crystal & symmetry & case & functional & remark & result \\
\hline
titanium tetrachloride & I-42m & - & PBEsol0 & - & calculated direct gap E_g,dir 5.633 eV \\
Mo3WN2 & Pmm2 & +1% uniaxial strain along [001] & DFT-LDA & - & calculated energy gap 0.0 eV \\
Cd5SSe3Te & I4mm & - & PET-OMAD-S (machine-learned potential) & - & incompressibility 60 GPa \\
Nb2P3 & P-6m2 & - & r²SCAN & doubtful & c-axis resistivity–mean free path product 23.72 10⁻¹⁶ Ω m² \\
IrPt3Rh4 & R-3m & at a pressure of 4.5 GPa & HSE03 & - & calculated energy gap 0.0 eV \\
Ba2ZnIn & P4/mmm & - & PET-OMat-S (machine-learned potential) & - & polycrystalline shear modulus in the Voigt-Reuss-Hill approximation 10.13 GPa; Young's modulus (Voigt–Reuss–Hill average) 26.48 GPa; single-crystal elastic constant C11 41.50 GPa; single-crystal elastic constant C12 8.13 GPa; single-crystal elastic constant C13 18.41 GPa; single-crystal elastic constant C33 33.46 GPa \\
Ti3Mn2Fe & P4/mmm & - & PBEsol+DMFT & - & largest persistent d-electron local moment in the paramagnet 0.423 μ_B; largest instantaneous d-shell magnetic moment 1.942 μ_B; m*/m_band 1.388 \\
Ag2ZnGa & Cmmm & - & r²SCAN & - & ΔE_f 0.0 eV atom⁻¹ \\